First-principles data

crystal	method	remark	result
one Mn atom on free-standing pristine monolayer GaS	RPBE on r²SCAN+rVV10 geometries	not checked against measurements; a trap on the path costs more to leave; assumes that the spin changes freely	ΔE‡ for passage through the sheet, relative to the landing site 0.44 eV
one Mg atom on free-standing monolayer h-BN with a 21.8° tilt boundary of pentagons and heptagons, with B-B bonds	rev-vdW-DF2 on r²SCAN+rVV10 geometries	not checked against measurements	top-to-bottom penetration barrier (E$_{b}$) from the as-landed adsorbed state 4.82 eV; penetration barrier from below, relative to the landing site 4.78 eV